First-principles data

Compound & Symmetry & Functional & Remark & Electron effective mass [m_e] \\
\hline
monoclinic Sn3Zn2SeSTe3 & Cm, no. 8 & optB88-vdW & - & 0.36 \\
CaSnWO6 & P312 & MS-PBEl & - & 0.75 \\
monoclinic Na2YSbTe4 & P2/m, no. 10 & PBEsol & doubtful & 0.18 \\
tetragonal Sr3In2O5Se & P4/mmm, no. 123 & mTASK & - & 0.25 \\
monoclinic BiScS3 (bismuth scandium sulfide) & P21/m, no. 11 & r2SCAN-L & - & 1.12 \\
tetragonal SrPbWMoO8 & I-4, no. 82 & mBJ & - & 1.94 \\
KRbNa2Cd2Te4 & C222 & vdW-DF-cx & - & 0.14 \\
hexagonal ordered BCl1.5I1.5 & P-6, no. 174 & optPBE-vdW & - & 2.06 \\
monoclinic Li2Al2SeS3 & C2, no. 5 & optB88-vdW+U & - & 0.43 \\
trigonal Zn3Ga3Te2SeI3 & P31m, no. 157 & rVV10 & - & 0.09 \\
trigonal PbAl2Si2O8 & P-3, no. 147 & PBEsol & - & 0.61 \\
tetragonal RbKAu2C4 (rubidium potassium gold carbide) & I4/mmm, no. 139 & TM & - & 0.48 \\
monoclinic Cu4TaNb3O12 (copper tantalum niobium oxide) & C2, no. 5 & r2SCAN+D3(BJ) & doubtful & 2.72 \\
monoclinic Ag3GaP2O8 & C2/m, no. 12 & PBEsol & - & 0.48 \\
trigonal MgMoTeO6 & P312, no. 149 & HSEsol & doubtful & 1.51 \\
trigonal Hg2Zn4SeTe5 & P3m1, no. 156 & TASK & - & 0.10 \\